| Formula | Symmetry | Case | Theory | Remark | Result |
|---|---|---|---|---|---|
| B1 YN | - | - | PET-MAD-S 1.6 (machine-learned potential) | - | G_H 120.5 GPa; VRH Young's modulus 284.8 GPa; elastic tensor component C11 309.0 GPa; elastic tensor component C12 68.81 GPa; elastic tensor component C44 120.8 GPa; Hill-averaged Poisson ratio 0.181 |
| WTaS4 | P-6m2 | - | TPSS | doubtful: it includes the strain energy of another functional's geometry | formation enthalpy -0.89 eV/atom |
| orthorhombic NdOBr | Cmme | +1.5% [100] uniaxial strain | DFT (PBEsol) | - | maximum first-shell bond length around oxygen 2.318 angstrom; average lateral strain -0.958 % |
| V4Ru11Ge5 | R-3m | - | DFT (PBE) | - | formation enthalpy -0.24 eV/atom |
| tetragonal In2GaAs3 | I-4m2 | - | DFT-LDA | - | average volume per atom 25.8 Å^3/atom |
| rock-salt TiN | Fm-3m | shear strain of +5.4% between the [110] and [001] directions | GFN1-xTB (tight binding) | - | lowest zone-centre optic mode frequency (negative when imaginary) 285.5 cm^-1 |
| trigonal TaNbWC3 | P3m1 | - | rSCAN | doubtful: it includes the strain energy of another functional's geometry | formation enthalpy -0.44 eV/atom |
| tetragonal CdZn3S2Te2 | P-4m2 | ε_biax = -1.6% in the (001) plane | DFT (PBE) | - | average volume per atom 25.6 Å^3/atom |
| SnSe2 | - | sheet | HSE06 hybrid DFT | - | E_vac − E_CBM 5.07 eV |
| monoclinic HfTi3Si4 | Pm | - | PET-MAD-S 1.6 (machine-learned potential) | - | formation enthalpy -0.81 eV/atom |
| rhombohedral CaSc2HfO6 | R32 | - | SevenNet-l3i5 (machine-learned potential) | - | lowest zone-centre optic mode frequency (negative when imaginary) -214.0 cm^-1 |
| rhombohedral CaZnSn2O6 | R3 | - | vdW-DF-cx | doubtful: it includes the strain energy of another functional's geometry | formation enthalpy -2.03 eV/atom |